According to r²SCAN+SOC, a neutral Zr vacancy (5-fold site) in Zr2TiC2 (C2/m) (30-atom cell, from the pure elements) (remark: doubtful: it includes the strain energy of another functional's geometry) has an E_f of 7.11 eV. According to MACE-MPA-0 (machine-learned potential), the neutral point defect v_Ti (next to 4 C and 2 O) in Ti4C3O (Cmmm) (32-atom supercell, referenced to the pure elements) has an E_f of 5.28 eV. According to AM05, the neutral point defect Si_Ni (site 3 of 3) in InNi4Ca2Si3 (P-4m2) (30-atom supercell, referenced to the pure elements) (remark: doubtful: it includes the strain energy of another functional's geometry) has an E_f of 0.25 eV. According to r²SCAN, a neutral Se vacancy (next to 1 Al and 2 In) in AgIn4AlSe8 (P-42m) (28-atom cell, from the pure elements) has an E_f of 2.37 eV. According to r²SCAN, the neutral point defect Pd_Cu (5-fold site) in Cu3PdLa2As4 (P-4m2) (30-atom supercell, referenced to the pure elements) has an E_f of -0.58 eV. According to r²SCAN, the neutral point defect Al_Pt in Al6CuPt2 (Immm) (36-atom supercell, referenced to the pure elements) (remark: doubtful) has an E_f of 2.91 eV. At the GGA-PBEsol level, the neutral point defect v_Se (7-fold site) in Sn2SrCs2Se4 (C2/m) (27-atom supercell, referenced to the pure elements) shows an E_f of 2.44 eV. At the vdW-DF3-opt1 level, the neutral point defect v_Zn in ZnAg2La (R-3m) (32-atom supercell, referenced to the pure elements) (remark: doubtful: it includes the strain energy of another functional's geometry) shows an E_f of 1.14 eV. According to GGA-PBEsol, a neutral Te-on-Pd antisite in kotulskite (PdTe) (P63/mmc) (32-atom cell, Te-rich) has an E_f of 1.27 eV. According to GGA-PBEsol, the neutral point defect Ni_B (3-fold site) in NiCeB4 (I4/mmm) (24-atom supercell, referenced to the pure elements) has an E_f of 1.69 eV. At the WC level, the neutral point defect Zn_Y in Zn2AgY3Mg3 (P31m) (27-atom supercell, referenced to the pure elements) (remark: doubtful: it includes the strain energy of another functional's geometry) shows an E_f of 1.56 eV. According to GGA-PBEsol, the neutral point defect Nb_Ta (14-fold site) in W4NbTa2 (Cm) (28-atom supercell, referenced to the pure elements) has an E_f of 0.02 eV. At the r²SCAN+SOC level, the neutral point defect v_S (site 4 of 4) in SnPbS2 (C2/m) (48-atom supercell, referenced to the pure elements) (remark: doubtful: it includes the strain energy of another functional's geometry) shows an E_f of 1.62 eV. According to GGA-PBEsol, the neutral point defect Hf_Ir (11-fold site) in Ir6HfSi4 (P-6m2) (33-atom supercell, referenced to the pure elements) has an E_f of 0.22 eV. According to MS1, the neutral point defect In_i in In2Y6CO (Fm-3m) (30-atom supercell, referenced to the pure elements) (remark: doubtful: it includes the strain energy of another functional's geometry) has an E_f of 3.62 eV. At the HSE level, the neutral point defect Ag_As in ZnAg2AsS4 (I-4) (32-atom supercell, referenced to the pure elements) (remark: doubtful: it includes the strain energy of another functional's geometry) shows an E_f of -0.48 eV. At the r²SCAN+SOC level, the neutral point defect Ta_Pt (site 4 of 4) in Pt9TaY2 (P4/mmm) (24-atom supercell, referenced to the pure elements) (remark: doubtful: it includes the strain energy of another functional's geometry) shows an E_f of 1.42 eV. At the r²SCAN+D4 level, the neutral point defect v_S (site 1 of 2) in In2S3 (Fddd) (S-rich limit, 40-atom supercell) (remark: doubtful: it includes the strain energy of another functional's geometry) shows an E_f of 2.71 eV. At the r²SCAN level, a neutral Pt vacancy in TiMo5PtAl (Pmm2) (32-atom cell, from the pure elements) shows an E_f of 4.23 eV. According to r²SCAN+D3(BJ)-ATM+SOC, a neutral Ru vacancy (site 2 of 2) in Ru (R-3m) (36-atom cell, from the pure elements) (remark: doubtful: it includes the strain energy of another functional's geometry) has an E_f of 2.80 eV. According to HSE, a neutral Ta-on-Hf antisite (site 6 of 7) in Hf7TaC6N2 (Cm) (48-atom cell, from the pure elements) (remark: doubtful: it includes the strain energy of another functional's geometry) has an E_f of 0.67 eV. According to GGA-PBEsol, the neutral point defect v_Si (6-fold site) in Cu2Sc2Si3 (P21/m) (28-atom supercell, referenced to the pure elements) has an E_f of 2.60 eV. According to GGA-PBEsol, the neutral point defect P_i in GaIn7P7Sb (Cm) (32-atom supercell, referenced to the pure elements) has an E_f of 2.20 eV. At the HSE level, the neutral point defect He_i in Cd2YbSb2 (P-3m1) (30-atom supercell, referenced to the pure elements) (remark: doubtful: it includes the strain energy of another functional's geometry) shows an E_f of 0.44 eV.